At the DFT (r2SCAN) level, cubic Bi2 O7 Ta2 (space group Fd-3m) (at the lattice parameters of Bi2Ir2O7) shows a mean distance to the nearest neighbour of 2.080 Å and a mean distance from the Ta site to its 6 nearest neighbours of 2.019 Å.
According to DFT (r2SCAN), Be3CdZn3S7 (space group R3m) has a lattice constant a of 3.691 Å, a lattice constant c of 64.43 Å, a density of 3.670 g/cm³ and a mean distance to the nearest neighbour of 2.210 Å.
At the TM level, SnBiS (space group C2/m) shows a density of states within about 0.2 eV of the Fermi level of 0.233 states/eV per atom.
According to rVV10, monoclinic Mn1 S3 Se3 Ti2 (space group Cm) has a formation energy of -1.03 eV per atom.